First-principles data

AM05 run on 1T-WS2 in P-3m1 finished: density of states within about 0.2 eV of the Fermi level = 0.362 states/eV per atom, mean Fermi velocity = 4.488 10⁵ m/s
DFT-LDA run on MgSn2Cd2S5 in Imm2, +1.6% (010) biaxial strain finished: density of states within about 0.2 eV of the Fermi level = 0.138 states/eV per atom, energy relative to the unstrained cell = 5.246 meV/atom, mean in-plane stress, positive in tension = 2.448 GPa
DFT-LDA run on ThCr2B6 in Immm finished: density of states within about 0.2 eV of the Fermi level = 0.367 states/eV per atom
GGA-PBEsol run on Sn2LiAg3H4 in C2 finished: density of states within about 0.2 eV of the Fermi level = 0.211 states/eV per atom